crystal, case, functional, remark, result
a free-standing (010) film of 10 cation layers cut from θ (C2/m) Al2O3, "indexed on a 11.8 × 2.9 × 5.6 Å cell, with 6 H2O taken up on each face per 64 Å² cell", r2SCAN+rVV10, not checked against measurements, "spacing between cation layers 1 and 2 (counted from the surface, mean of both faces) 1.472 Å; spacing between cation layers 2 and 3 (counted from the surface, mean of both faces) 1.441 Å; spacing between cation layers 3 and 4 (counted from the surface, mean of both faces) 1.462 Å; spacing between cation layers 4 and 5 (counted from the surface, mean of both faces) 1.443 Å; spacing between cation layers 5 and 6 (counted from the surface, mean of both faces) 1.459 Å"
"hydroxylated monoclinic HfO2(001), with 7.6 bridging OH per nm²", "surface O atom (bonded to 2 Hf, and to C of the adsorbate; accepting an H bond from O; 0.1 Å below the adsorbate-free surface's top heavy atom) beside intact adsorbed hexafluoroacetylacetone (enol), coverage 0.95 per nm²", HSE06 ΔSCF on r2SCAN+rVV10 geometries, "its lab check passed, but had no case like this; at best metastable, as a reacted form is lower", "core-level O 1s binding energy (from the vacuum level of the adsorbate-free surface, calibrated to one measured line) 537.12 eV; core-level O 1s binding-energy shift (relative to the substrate's own line) 1.81 eV"